- lone Ir adatom on an Pt-doped Ir(111) surface (1/4 of top-layer sites substituted): DFT (PBEsol) (remark: not checked against measurements; the added element's arrangement is assumed) adatom migration barrier for hopping in the most favorable direction 0.920 eV
- lone Rh adatom on an Zn-doped Rh(111) surface (1/4 of top-layer sites substituted): DFT (PBEsol) (remark: not checked against measurements; the added element's arrangement is assumed) adatom migration barrier for hopping in the most favorable direction 0.395 eV
- lone Ir adatom on 1.5% biaxially compressed Ta(110): RPBE (remark: not checked against measurements) adatom migration barrier for hopping in the most favorable direction 0.725 eV
- single boron atom on the (0001) face of ruthenium: DFT (PBEsol) (remark: the same calculation in r2SCAN+rVV10 missed its lab check on barriers) adatom migration barrier for hopping in the most favorable direction 0.518 eV
- Cu monomer on W(110) with a quarter of the first-layer atoms replaced by Mo: RPBE (remark: not checked against measurements; the added element's arrangement is assumed) adatom migration barrier for hopping in the most favorable direction 0.321 eV
- W monomer on Mo(110) with a quarter of the first-layer atoms replaced by In: DFT (PBEsol) (remark: not checked against measurements; the added element's arrangement is assumed) adatom migration barrier for hopping in the most favorable direction 2.244 eV, adatom–surface atom exchange barrier, E_ex 2.342 eV
- single Ni adatom on NH-covered TiN(111) (θ_NH = 1 ML, occupying the next N layer's sites): r2SCAN+rVV10 (remark: this method missed its lab check on barriers; an idealized termination) adatom migration barrier for hopping in the most favorable direction 1.127 eV
- Ru monomer on Cu(100) with a quarter of the first-layer atoms replaced by Mg: RPBE (remark: not checked against measurements; the adatom is metastable, as it's lower once it enters or rearranges the surface; the added element's arrangement is assumed) adatom migration barrier for hopping in the most favorable direction 0.772 eV, adatom–surface atom exchange barrier, E_ex 0.040 eV
- a single Si adatom on bare tetragonal W2N(001), of the β-Mo2N type: rev-vdW-DF2 (remark: the same calculation in r2SCAN+rVV10 missed its lab check on barriers; the surface is metastable, as it has a lower form) adatom migration barrier for hopping in the most favorable direction 1.572 eV
- isolated Cr atom on H–Si(111) with one H bonded to every outermost Si atom: DFT (PBEsol) (remark: the same calculation in r2SCAN+rVV10 missed its lab check on barriers) adatom migration barrier for hopping in the most favorable direction 0.299 eV
- single Mn atom adsorbed on monolayer MoS₂: rev-vdW-DF2 (remark: the same calculation in r2SCAN+rVV10 missed its lab check on barriers; assumes that the spin changes freely along the path; functionals disagree on its spin) adatom migration barrier for hopping in the most favorable direction 0.453 eV